Simulation summary

RPBE ΔSCF on r²SCAN+rVV10 geometries predicts that a surface W atom (bonded to 10 W, and to O of the adsorbate; 0.1 Å above the adsorbate-free surface's top heavy atom) beside reacted CoCp(CO)2 (split into C6H5CoO (on W) and CO (on W)) on adsorbate-free W(110) (coverage = 0.88/nm2) (remark: its lab check passed, but had no case like this; other products may be lower) has a W 4f7/2 binding energy (referenced to the Fermi level, calibrated to one measured line) of 31.40 eV and a W 4f7/2 chemical shift referenced to the substrate's own W 4f7/2 line of 0.00 eV.